{"formula": "non-crystalline In–Ga–Zn oxide with [In]:[Ga]:[Zn] = 1:3:2", "case": "O atom (bonded to 1 In and 2 Zn; 2.52 Å from the defect) at interstitial H (charge -1; as H on metal; nearest metals Ga at 1.5 Å, Zn at 2.5 Å, In at 2.5 Å, Ga at 3.0 Å and Zn at 3.4 Å)", "xc": "DFT (r2SCAN)", "remark": "such values missed their lab check; a learned potential made the glass; usually not the lowest form at this charge", "¹⁷O quadrupole coupling constant (C_Q) [MHz]": 5.25, "quadrupolar asymmetry parameter ηQ": 0.23}
{"formula": "atomic O adsorbed on α-cristobalite SiO2(101) with 4.9 Si-CH3 per nm²", "case": "coverage of 0.61 nm⁻²", "xc": "rev-vdW-DF2//r2SCAN+rVV10", "remark": "not checked against measurements; at best metastable, as a reacted form is lower in r2SCAN+rVV10", "E_ads (negative for stable adsorption) [eV]": -0.21, "adsorption energy using one-half the total energy of free O2 as the zero [eV]": 2.87}
{"formula": "Si-substituted InAs (F-43m, 3.7% Si occupancy on the In site, 6.6×10²⁰ cm⁻³)", "case": "periodic neutral dopants, pristine r2SCAN+rVV10 cell", "xc": "DFT (r2SCAN)", "remark": "the same calculation in HSE06 missed its lab check", "change in the electron optical mass on including SOC (rigid bands of the undoped host filled with as many electrons) [%]": 0.0}
{"formula": "amorphous Al2O3 film surface with an areal OH density of 7.2/nm²", "case": "CF3COOH adsorbed, lateral cell area: 1.11 nm²", "xc": "r2SCAN+rVV10", "remark": "not checked against measurements; one patch of a glass that a learned potential made; the slab has a lower form", "adsorption energy for molecular (undissociated) adsorption, negative if favourable [eV]": -1.40}